DFT results

- Nb3VRu4 intermetallic (No. 123), neutral vacancy on the vanadium sublattice, supercell size: 32 atoms, reference: pure elements: r2SCAN formation energy 2.32 eV
- Y2PtGa8 intermetallic (No. 123), neutral vacancy on the platinum sublattice, supercell size: 44 atoms, reference: pure elements: SevenNet-0 (machine-learned potential) formation energy 2.20 eV
- La3YNi8 intermetallic (No. 8), neutral vacancy on the nickel sublattice (site 4 of 4), supercell size: 36 atoms, reference: pure elements: PET-OMat-S (machine-learned potential) formation energy 1.49 eV
- Br1 Co1 Te1 (No. 12), neutral cobalt interstitial, supercell size: 36 atoms, reference: pure elements: r2SCAN (remark: doubtful: it includes the strain energy of another functional's geometry) formation energy 1.52 eV